First-principles data

crystal & case & functional & remark & result \\
\hline
bare amorphous HfO2 & inhibitor layer of butanethiol (bound by BuSH → C4H9S* + H*), 1.19 nm² cell & ωB97M-V//r2SCAN+rVV10 & r2SCAN+rVV10 missed its lab check on layers' densities and losses; one more molecule would fit; one patch of a glass that a learned potential made & incremental reaction energy per molecule from 0 to 0.8 molecules per nm² -2.32 eV; incremental reaction energy per molecule from 0.8 to 1.7 molecules per nm² -1.84 eV \\
clean (110) surface of tungsten & inhibitor layer of bis(dimethylamino)dimethylsilane (bound by SiMe2(NMe2)2 → SiC4H12N* + C2H6N*), simulation cell cross-section 1.48 nm² & r2SCAN+rVV10 & this method missed its lab check on layers' densities and losses & incremental reaction energy per molecule from 0 to 0.7 molecules per nm² -3.34 eV; incremental reaction energy per molecule from 0.7 to 1.3 molecules per nm² -2.90 eV; incremental reaction energy per molecule from 1.3 to 2 molecules per nm² 1.50 eV \\
OH-terminated amorphous SiO$_2$ (4.1 OH nm⁻²) & inhibitor layer of aniline (bound by aniline + OH* → C6H6N* + H2O), simulation cell cross-section 1.45 nm² & rev-vdW-DF2//r2SCAN+rVV10 & r2SCAN+rVV10 missed its lab check on layers' densities and losses; one patch of a glass that a learned potential made; the slab has a lower form; this layer may not form & incremental reaction energy per molecule from 0 to 0.7 molecules per nm² 0.12 eV; incremental reaction energy per molecule from 0.7 to 1.4 molecules per nm² 0.13 eV; incremental reaction energy per molecule from 1.4 to 2.1 molecules per nm² 0.13 eV; incremental reaction energy per molecule from 2.1 to 2.8 molecules per nm² 0.24 eV \\
non-crystalline Si$_3$N$_4$ with areal densities of 4.3 F and 4.3 NH per square nanometre & inhibitor layer of butanethiol (bound by BuSH → C4H9S* + H*, opening a bond of the surface), simulation cell cross-section 1.16 nm² & HSE06-D3(BJ)//r2SCAN+rVV10 & r2SCAN+rVV10 missed its lab check on layers' densities and losses; one patch of a glass that a learned potential made; sensitive to the site; the slab has a lower form; this layer may not form & incremental reaction energy per molecule from 0 to 0.9 molecules per nm² -1.76 eV; incremental reaction energy per molecule from 0.9 to 1.7 molecules per nm² -1.19 eV; incremental reaction energy per molecule from 1.7 to 2.6 molecules per nm² -0.34 eV \\
surface-hydroxylated alpha-Al$_2$O$_3$(0001) with bridged OH groups at an areal density of 15.3 nm⁻² & ordered monolayer of the silanetriol C12H28O3Si (O-H* + R-Si(OH)3 → O-Si(OH)2R* + H2O, R = dodecyl) & BEEF-vdW on rev-vdW-DF2 geometries & not checked against measurements; the silanes aren't cross-linked; a small difference, which magnifies errors & ΔE per added molecule (3.41 → 5.11 molecules/nm², ΔE < 0 favorable) 0.5 eV \\
OH-terminated amorphous Ta$_2$O$_5$ (4.7 OH nm⁻²) & inhibitor layer of trimethoxy(propyl)silane (bound by Si(nPr)(OMe)3 + H* → SiC5H13O2* + CH4O), simulation cell cross-section 1.27 nm² & HSE06-D3(BJ)//r2SCAN+rVV10 & r2SCAN+rVV10 missed its lab check on layers' densities and losses; one patch of a glass that a learned potential made; the slab has a lower form & incremental reaction energy per molecule from 0 to 0.8 molecules per nm² -1.56 eV; incremental reaction energy per molecule from 0.8 to 1.6 molecules per nm² -1.15 eV; incremental reaction energy per molecule from 1.6 to 2.4 molecules per nm² -0.80 eV \\
unmodified ZrO$_2$($\bar{1}$11) in the monoclinic phase & ordered monolayer of the carboxylic acid C7H6O2 (R-COOH → RCOO* + H*, R = phenyl, H* on a surface anion) & r2SCAN+rVV10 on rev-vdW-DF2 geometries & not checked against measurements; a small difference, which magnifies errors & ΔE per added molecule (2.25 → 4.51 molecules/nm², ΔE < 0 favorable) -2.0 eV \\
hydroxylated (0001) face of hexagonal wurtzite ZnO with OH in bridging positions at 5.6 groups per nm² & inhibitor layer of (dimethylamino)trimethylsilane (bound by SiMe3(NMe2) + H* → SiC3H9* + C2H7N), simulation cell cross-section 1.44 nm² & ωB97M-V//r2SCAN+rVV10 & r2SCAN+rVV10 missed its lab check on layers' densities and losses; this layer may not form & incremental reaction energy per molecule from 0 to 0.7 molecules per nm² -1.05 eV; incremental reaction energy per molecule from 0.7 to 1.4 molecules per nm² -1.11 eV; incremental reaction energy per molecule from 1.4 to 2.1 molecules per nm² -1.20 eV; incremental reaction energy per molecule from 2.1 to 2.8 molecules per nm² -1.29 eV; incremental reaction energy per molecule from 2.8 to 3.5 molecules per nm² 0.48 eV \\
bare Cu(111) & ordered monolayer of the thiol C6HF5S (R-SH → RS* + ½ H2, R = pentafluorophenyl) & optB88-vdW on rev-vdW-DF2 geometries & not checked against measurements; without the metal adatoms that real thiolates bind; a small difference, which magnifies errors & ΔE per added molecule (2.60 → 3.04 molecules/nm², ΔE < 0 favorable) -2.2 eV; ΔE per added molecule (3.04 → 3.64 molecules/nm², ΔE < 0 favorable) -0.7 eV \\
unmodified WO$_3$(001) in the monoclinic phase & ordered monolayer of the phosphonic acid C11H25O4P (R-PO(OH)2 → RPO3H* + H*, R = 11-hydroxyundecyl, H* on a surface anion) & optB88-vdW on rev-vdW-DF2 geometries & not checked against measurements; a small difference, which magnifies errors; at one density or more, protons moved, so the layer isn't quite the equation's product & ΔE per added molecule (1.84 → 3.69 molecules/nm², ΔE < 0 favorable) -3.4 eV \\
bare Ru(0001) & ordered monolayer of the phosphonic acid C2H7O3P (R-PO(OH)2 → RPO3H* + ½ H2, R = ethyl) & optB88-vdW on rev-vdW-DF2 geometries & not checked against measurements; a small difference, which magnifies errors & ΔE per added molecule (3.17 → 3.97 molecules/nm², ΔE < 0 favorable) -2.4 eV; ΔE per added molecule (3.97 → 4.54 molecules/nm², ΔE < 0 favorable) -2.7 eV \\
adsorbate-free TiN(100) & ordered monolayer of the thiol C11H24S (R-SH → RS* + ½ H2, R = undecyl) & optB88-vdW on rev-vdW-DF2 geometries & not checked against measurements; a small difference, which magnifies errors & ΔE per added molecule (3.20 → 3.74 molecules/nm², ΔE < 0 favorable) -2.4 eV; ΔE per added molecule (3.74 → 4.48 molecules/nm², ΔE < 0 favorable) -2.9 eV \\
Si0.5Ge0.5(100)-(2×1), with one H on each dimer atom & inhibitor layer of (dimethylamino)trimethylsilane (bound by SiMe3(NMe2) + H* → SiC3H9* + C2H7N), 1.22 nm² cell & optB88-vdW//r2SCAN+rVV10 & r2SCAN+rVV10 missed its lab check on layers' densities and losses; this layer may not form & incremental reaction energy per molecule from 0 to 0.8 molecules per nm² -0.20 eV; incremental reaction energy per molecule from 0.8 to 1.6 molecules per nm² -0.23 eV; incremental reaction energy per molecule from 1.6 to 2.4 molecules per nm² 0.22 eV; incremental reaction energy per molecule from 2.4 to 3.3 molecules per nm² 0.38 eV \\
H-capped silicon (100)-(2×1) surface, one H on each atom of the dimers & inhibitor layer of butanal (bound by butanal + H* → C4H9O*), simulation cell cross-section 1.18 nm² & r2SCAN+rVV10 & this method missed its lab check on layers' densities and losses; this layer may not form & incremental reaction energy per molecule from 5.1 to 5.9 molecules per nm² -1.82 eV; incremental reaction energy per molecule from 5.9 to 6.8 molecules per nm² -1.56 eV \\
bare (101)-oriented anatase TiO$_2$ substrate & ordered monolayer of the phosphonic acid C11H25O4P (R-PO(OH)2 → RPO3H* + H*, R = 11-hydroxyundecyl, H* on a surface anion) & rev-vdW-DF2 & not checked against measurements; a small difference, which magnifies errors; at one density or more, protons moved, so the layer isn't quite the equation's product & ΔE per added molecule (3.45 → 5.17 molecules/nm², ΔE < 0 favorable) -2.5 eV \\
Mo native oxide, modeled as a-MoO$_3$ with 4.1 OH/nm² & inhibitor layer of acetic acid (bound by AcOH + OH* → C2H3O2* + H2O), simulation cell cross-section 1.46 nm² & rev-vdW-DF2//r2SCAN+rVV10 & r2SCAN+rVV10 missed its lab check on layers' densities and losses; one patch of a glass that a learned potential made; the full layer is unfavourable at 200 °C and 100 Pa & incremental reaction energy per molecule from 3.4 to 4.1 molecules per nm² 0.58 eV \\
adsorbate-free Cu$_2$O(111) & ordered monolayer of the carboxylic acid C12H24O3 (R-COOH → RCOO* + H*, R = 11-hydroxyundecyl, H* on a surface anion) & rev-vdW-DF2 & not checked against measurements; a non-stoichiometric surface may be more stable; a small difference, which magnifies errors; at one density or more, not every molecule is bonded to the surface; at one density or more, protons moved, so the layer isn't quite the equation's product; at one density or more, includes a rearrangement of the surface & ΔE per added molecule (3.23 → 4.84 molecules/nm², ΔE < 0 favorable) -1.9 eV \\
clean (110) surface of molybdenum & inhibitor layer of octylphosphonic acid (bound by OctPO3H2 → PC8H18O3* + ½ H2), simulation cell cross-section 1.54 nm² & r2SCAN+rVV10 & this method missed its lab check on layers' densities and losses & incremental reaction energy per molecule from 0 to 0.7 molecules per nm² -3.55 eV; incremental reaction energy per molecule from 0.7 to 1.3 molecules per nm² -3.48 eV; incremental reaction energy per molecule from 1.3 to 2 molecules per nm² -3.23 eV; incremental reaction energy per molecule from 2 to 2.6 molecules per nm² -3.10 eV; incremental reaction energy per molecule from 2.6 to 3.3 molecules per nm² -3.62 eV; incremental reaction energy per molecule from 3.3 to 3.9 molecules per nm² -3.85 eV \\
pristine (0001) facet of Co & ordered monolayer of the carboxylic acid C12H24O2 (R-COOH → RCOO* + ½ H2, R = undecyl) & r2SCAN+rVV10 on rev-vdW-DF2 geometries & not checked against measurements; a small difference, which magnifies errors & ΔE per added molecule (3.81 → 4.76 molecules/nm², ΔE < 0 favorable) -2.1 eV; ΔE per added molecule (4.76 → 5.44 molecules/nm², ΔE < 0 favorable) -1.8 eV \\
hydroxylated (0001) face of hexagonal La$_2$O$_3$ at an areal OH density of 10.0 nm⁻² & inhibitor layer of (dimethylamino)trimethylsilane (bound by SiMe3(NMe2) + H* → SiC3H9* + C2H7N), simulation cell cross-section 1.20 nm² & rev-vdW-DF2//r2SCAN+rVV10 & r2SCAN+rVV10 missed its lab check on layers' densities and losses; the slab has a lower form; this layer may not form & incremental reaction energy per molecule from 0 to 0.8 molecules per nm² -1.00 eV; incremental reaction energy per molecule from 0.8 to 1.7 molecules per nm² -1.01 eV; incremental reaction energy per molecule from 1.7 to 2.5 molecules per nm² -1.07 eV; incremental reaction energy per molecule from 2.5 to 3.3 molecules per nm² 0.18 eV \\
hydroxylated rutile SnO2(110), with 4.7 terminal OH and 4.7 bridging OH per nm² & inhibitor layer of butanethiol (bound by BuSH + OH* → C4H9S* + H2O), simulation cell cross-section 1.29 nm² & rev-vdW-DF2//r2SCAN+rVV10 & r2SCAN+rVV10 missed its lab check on layers' densities and losses; this layer may not form & incremental reaction energy per molecule from 0 to 0.8 molecules per nm² -0.27 eV; incremental reaction energy per molecule from 0.8 to 1.6 molecules per nm² -0.34 eV; incremental reaction energy per molecule from 1.6 to 2.3 molecules per nm² -0.15 eV; incremental reaction energy per molecule from 2.3 to 3.1 molecules per nm² -0.11 eV; incremental reaction energy per molecule from 3.1 to 3.9 molecules per nm² 0.48 eV \\
pristine (111) facet of Au & ordered monolayer of the thiol C12H26S (R-SH → RS* + ½ H2, R = dodecyl) & r2SCAN+rVV10 on rev-vdW-DF2 geometries & not checked against measurements; without the metal adatoms that real thiolates bind; without the herringbone reconstruction; a small difference, which magnifies errors & ΔE per added molecule (3.92 → 4.58 molecules/nm², ΔE < 0 favorable) -1.7 eV; ΔE per added molecule (4.58 → 5.49 molecules/nm², ΔE < 0 favorable) -0.6 eV \\